Compound; Symmetry; Case; Functional; Remark; Result
single Pb adatom on clean TaC(100); -; -; RPBE; the same calculation in r2SCAN+rVV10 missed its lab check on barriers; E_d (hopping, easiest direction) 0.431 eV
monoclinic hafnia; P2₁/c; complex of substitutional Sc on the Hf site and substitutional W on the Hf site, charge +1, atom: Sc with 7 O at 2.04 to 2.30 Å, part of the defect; HSE06 ΔSCF on r2SCAN geometries; such values missed their lab check, which had only other elements; Sc 2p BE shift referenced to the scandium-on-hafnium defect with charge -1 0.61 eV
the reactant complex of the gas-phase ligand exchange Mo(CH2CHCH2)Cp(CO)2 + Al(CH3)3 → Mo(CH3)Cp(CO)2 + Al(CH2CHCH2)(CH3)2; -; singlet; ωB97X-D3(BJ); -; "r_Al–C (bond formed during the reaction) 2.62 angstrom; Al–C Mayer BO (bond made in the reaction) 0.27"
the aqueous cleavage of the Ge-H bond of GeH2(SiH3)-H (a cluster model of SiGe) by acid hydrolysis with H3O⁺; -; 3 further explicit waters, etchant at 1 mol/L, direct path with no adduct; B3LYP-D4/C-PCM; "this method missed its lab check; ωB97M-V's barriers for Ge and SiGe are far above those from measured etch rates"; ΔG at 25 °C from the lower to the upper of the two points defining the ωB97M-V barrier 145.6 kJ/mol
low-density a-InGaZnO₄ (ρ = 4.75 g/cm³); -; O atom (neighbours Zn at 1.89 Å (which has 4 O), Zn at 2.01 Å (4 O), In at 2.07 Å (5 O)), defect-free, quenched sample 7, 1 eV broadening, energy scale calibrated to ZnO's measured peak; r2SCAN with a full core hole; "not checked against measurements; a learned potential made the glass"; "X-ray absorption cross-section σ at O K-edge peak 1 of 2 0.94 Mb; O K-edge XANES peak height (absolute cross section, 2nd of 2 peaks) 0.55 Mb"
Ag/Os(0001) (single adatom, B step, triangular microfacet); -; -; transition-state theory on PBEsol with r2SCAN+rVV10's prefactor; the same calculation in r2SCAN+rVV10 missed its lab check on barriers; "single-path hop rate of a step-attached adatom along the step foot at 25 °C 54000 s⁻¹; single-path hop rate of a step-attached adatom along the step foot at 100 °C 1.7e+06 s⁻¹; single-path hop rate of a step-attached adatom along the step foot at 250 °C 8.5e+07 s⁻¹; single-path hop rate of a step-attached adatom along the step foot at 400 °C 7.5e+08 s⁻¹"
a Si dangling bond (backed by three Si) near the interface of SiO2 on Si(001); -; 0.7 Å into the Si from interface 2, total charge -1, reaction: Si-H + H in a bond of the channel → bare Si + H2; HISS + transition-state theory with a kT/h prefactor; "one path at one site in one model; the bonds that change differ from those named; the same calculation in HSE06 missed its lab check"; "log10 k_f (k_f in s⁻¹, ZPE-corrected) at 125 °C 1.2; log10 k_f (k_f in s⁻¹, ZPE-corrected) at 400 °C 6.2; common logarithm of the zero-point-corrected back-reaction rate in s⁻¹ at 125 °C -1.1; common logarithm of the zero-point-corrected back-reaction rate in s⁻¹ at 400 °C 4.9"
AlTa₂C; P6₃/mmc; vacancy-assisted Rh migration, on Al's site, paired with a vacancy of Al; PBEsol on r2SCAN geometries; "the same calculation in r2SCAN missed its lab check; diffusion in real samples may be far faster"; equilibrium-vacancy diffusion activation energy with μ_Al set to bulk Al 3.88 eV
N2 adsorbed on bare InP(110); -; coverage 0.68 per nm², intact; r2SCAN+rVV10; -; "net atoms-in-molecules (Bader) charge on the adsorbate -0.01 e; adsorbate-induced shift of the vacuum level -0.11 eV"
amorphous In-Ga mixed oxide with a molar In-to-Ga ratio of 2:1; -; "O atom (neighbours Ga at 1.84 Å (which has 4 O), In at 2.08 Å (5 O), In at 2.19 Å (5 O); 2.13 Å from the defect) at an O vacancy (charge +2; the missing O was bonded to 2 In and 1 Ga; nearest metals Ga at 2.0 Å, In at 2.3 Å, In at 2.6 Å, Ga at 2.9 Å and Ga at 3.7 Å)"; DFT-r2SCAN; "not checked against measurements; a learned potential made the glass; without the cell's charged background, about 0.2 eV higher per unit of positive charge; with the core hole its sign may differ"; "O 1s binding energy shift without final-state effects, relative to the O average in the defect-free film 0.33 eV; initial-state chemical shift of the O 1s XPS binding energy from the same atom's defect-free value 0.83 eV"
TaSi2; P6222; Bi migration by the vacancy mechanism, on Si's site, paired with a vacancy of Si; RPBE on r2SCAN geometries; not checked against measurements; solute–vacancy binding enthalpy at 0 K (positive when the pair is bound) 0.94 eV
reaction 3 Mo(C6H6)2(g) + 6 SiH2Cl2(g) → Mo3Si(s) + 6 C6H6(g) + SiCl4(g) + 4 SiCl2(g) + 6 H2(g); -; -; optB88-vdW//rev-vdW-DF2; this method missed its lab check, putting depositions too far uphill; ZPE-uncorrected reaction energy (electronic energies only) -0.31 eV
4H-silicon carbide; -; complex of substitutional vanadium on the Si site and the F interstitial, 4H polytype, charge +1, spin 1/2, on the quasi-cubic site of Si, about C1 symmetry, nucleus: F with 1 C at 1.44 Å and 1 V at 1.85 Å, part of the defect, 1.85 Å from the atom with the most spin; r2SCAN on HSE06 geometries; in a test radical the isotropic part was over 25% off the all-electron value; "isotropic part of the fluorine-19 hyperfine coupling 38.9 MHz; anisotropic hf coupling A_aniso of ¹⁹F (A∥ = A_iso + 2A_aniso) 11.2 MHz"
rock-salt lead selenide; Fm3̄m; Al interstitial, with the pure elements as reservoirs; rev-vdW-DF2 with HSE06 band edges; "a lower state may be missing; not checked against measurements"; "defect formation energy E^f for a mid-gap Fermi level 0.32 eV; most stable charge state with the Fermi level at midgap 3 e"
alpha-quartz SiO2; P3221; Zr on Si's site next to interstitial Cu, charge 0, spin 1/2, about C1 symmetry, nucleus: Si with 4 O at 1.59 to 1.62 Å, 4.74 Å from the atom with the most spin; PBEsol on HSE06 geometries; "this charge is never the stable one; the isotropic part lacks core polarization"; "isotropic hyperfine constant a(²⁹Si) -8.13 MHz; anisotropic HF interaction constant b for ²⁹Si (defined by A∥ = a + 2b) -0.34 MHz"
gaseous Si(OMe)3(acac); -; name: (acetylacetonato)trimethoxysilane; binary-encounter-Bethe (BEB) theory on G0W0 levels//ωB97X-D3(BJ); not checked against measurements; "electron-impact total ionization cross section (TICS) at 70 eV 33.0 Å²; electron-impact total ionization cross section (TICS) at 100 eV 32.8 Å²; electron-impact total ionization cross section (TICS) at 200 eV 26.8 Å²; electron-impact total ionization cross section (TICS) at 500 eV 16.1 Å²; electron-impact total ionization cross section (TICS) at 1000 eV 9.82 Å²"
tetragonal zirconium dioxide; -; substitutional Si on the Zr site; DD-RSH-CAM; this charge state isn't settled; magnitude of the Si displacement from its lattice site for defect charge -2 0.76 angstrom
titanium disilicide; Cmcm; vacancy-assisted Ca migration, on Si's site, paired with a vacancy of Si, axes a < c < b; RPBE on r2SCAN geometries; the same calculation in r2SCAN missed its lab check; E_a for diffusion at constant c_v 0.39 eV
tetragonal polymorph of Hf₀.₅Zr₀.₅O₂ (P42/nmc) with 9.38% of its cation sites taken by Y and 9.38% by V; -; stress-free, one quasi-random Hf13Zr13Y3V3O64 cell; DFT (LDA); not checked against measurements; "minimum pseudocubic lattice parameter 5.030 angstrom; intermediate pseudocubic lattice constant 5.058 angstrom; longest pseudocubic axis 5.116 angstrom"
antiparallel bilayer of boron phosphide on WS2 sliding from AbA Ba to AbA Cb stacking; -; sites lettered from the bottom, anions in capitals, strained to a common lattice; optB86b-vdW; "not checked against measurements; this method probably binds layers somewhat too strongly"; "interlayer binding energy (in AbA Cb stacking) 24.94 meV/Å²; sliding barrier (out of AbA Cb stacking) 27.91 meV per unit cell; sliding barrier per area (out of AbA Cb stacking) 3.166 meV/Å²; sliding barrier (out of AbA Ba stacking) 0.29 meV per unit cell"
Mg_S in free-standing monolayer 2H-MoS₂; -; -; r2SCAN+rVV10; such values missed their lab check; "(+1/+2) double donor level above the valence band -0.57 eV; (+1/+2) double donor level below the conduction band 2.34 eV; defect level ε(+2/+1) with respect to the vacuum level -6.73 eV; (0/+1) donor level above the valence band 0.44 eV; (0/+1) donor level below the conduction band 1.32 eV; defect level ε(+1/0) with respect to the vacuum level -5.72 eV"
w-aluminum nitride; -; complex of substitutional Zn on the Al site and the H interstitial, charge +1, spin 1/2, about Cs symmetry, nucleus: Zn with 1 H at 1.85 Å, 3 N at 1.89 to 2.04 Å and 2 Al at 2.62 to 2.63 Å, part of the defect, 2.04 Å from the atom with the most spin; r2SCAN on HSE06 geometries; -; "C_Q(⁶⁷Zn) -43.9 MHz; Voronoi spin population of the atom 0.062 electrons"
Ta₄N₅; I4/m; W interstitial migration; optB86b-vdW on r2SCAN geometries; not checked against measurements; "migration energy along [001] 5.02 eV; upper bound on the barrier to 3D long-range migration, E_m 5.02 eV; dissolution energy of W at the rate-limiting saddle point (reference: bulk tungsten) 7.47 eV"
Pca2₁ HfO₂ with 12.5% Al on cation sites, compensated by vacancies on 3.12% of O sites; -; (111) film at -2% biaxial strain, one quasi-random Hf28Al4O62 cell, uniform polarization reversal with the polar and spacer layers swapping roles; DFT-PBEsol; "not checked against measurements; a more distorted form of the stress-free polar phase is lower; probably an upper bound"; energy barrier for polarization reversal 12.5 meV per formula unit
the aqueous cleavage of the Sn-O bond of Sn(OH)F2-OSn(OH)3 (a cluster model of SnO2) by H2O2 (keeping its O-O bond); -; 3 further explicit waters, etchant at 1 mol/L, a path on which the metal first binds the new group; ωB97M-V/C-PCM//B3LYP-D4; "this method missed its lab check; rough, as its top isn't a saddle; the metal has fewer neighbors than in many solids, so may react far more easily than its film; the metal may hold too few waters; ωB97M-V's barriers on metals are below measured ones; forms with a further bridge, which can be much lower, were left out"; "effective activation Gibbs energy at 25 °C (maximum rise above the lowest preceding minimum, reactants and off-path minima included) 71.2 kJ/mol; log10 of the Eyring rate constant per bond (s⁻¹) at 25 °C and 1 M etchant 0.3"
diamond cubic Si; Fd-3m; Pt on Si's site next to Sb on Si's site, net spin 1 μB at charge 0 and 0 μB at charge -1; HISS; "the spin is unsure; this method missed its lab check"; "(-1/0) acceptor level above the valence band 1.12 eV; (-1/0) acceptor level below the conduction band 0.30 eV"
hydroxylated α-Al2O3(1-102), with 4.1 terminal OH and 4.1 bridging OH per nm², after adsorbing 1.6 HF per nm²; -; reaction HF(g) → HF(surface, split or whole), 1.22 nm² cell; rev-vdW-DF2//r2SCAN+rVV10; "not checked against measurements; the starting surface has a lower form"; "mean ΔE_rxn from zero up to this coverage -2.33 eV; interval-averaged reaction energy (coverage from 0.8/nm² to the current coverage) -2.32 eV"
amorphous In-Ga-Zn oxide (In:Ga:Zn = 3:2:1); -; "O atom (of a hydroxyl; neighbours Ga at 1.87 Å (which has 4 O), In at 2.18 Å (6 O); H at 1.028 Å; 1.03 Å from the defect) at interstitial H (charge +1; as a hydroxyl; nearest metals Ga at 2.3 Å, Zn at 2.5 Å, Ga at 2.7 Å, In at 2.7 Å and Ga at 3.0 Å)"; LAK with a full core hole on r2SCAN geometries; "such values missed their lab check; a learned potential made the glass"; "oxygen K-edge absorption threshold shift ΔE relative to the same atom in the absence of the defect 1.62 eV; E_centroid(with defect) − E_centroid(without defect) for the same atom's O K-edge absorption 1.26 eV"
GaN(10-10), with one F on each top Ga and one H on each top N; -; reacted HfCl4 (turned into Cl4FHf (with F from the slab, on F and Ga)), coverage 1.01 per nm²; r2SCAN on r2SCAN+rVV10 geometries; other products may be lower; ΔE_vac (adsorbate-covered minus adsorbate-free surface) 0.75 eV
reaction (Cp)* → cyclo[CCHCHCHCH]* + H* on Al/Cu-terminated η2-CuAl(001) (axes b < c < a); -; -; RPBE//rev-vdW-DF2; not checked against measurements; reaction energy with each species adsorbed separately 0.16 eV
dissociative electron attachment to gas-phase SbCl₂(NiPr₂) producing SbCl₂⁻ and NiPr₂; -; -; PBE0-D3(BJ)//ωB97X-D3(BJ); "not checked against measurements; a ground state's spin is unsure"; thermodynamic energy threshold E_thr at 0 K 0.52 eV
β-Si₃N₄(0001) surface with 6.0 F and 6.0 NH per nm²; -; "Cl atom (bonded to Ta; Cl-Ta 2.24 Å) of intact adsorbed TaCl5, coverage 0.67 per nm²"; r2SCAN ΔSCF on r2SCAN+rVV10 geometries; not checked against measurements; "E_B(Cl 2p3/2) minus mean E_B of the 5 Cl bonded to Ta in gaseous TaCl₅ -0.41 eV; initial-state Cl 2p3/2 core-level shift vs. Cl bonded to Ta in gas-phase TaCl₅, averaged over 5 such atoms 0.38 eV; final-state effect on the Cl 2p3/2 BE shift, referenced to Cl bonded to Ta in the gas-phase TaCl₅ molecule (average of 5 such atoms) -0.79 eV"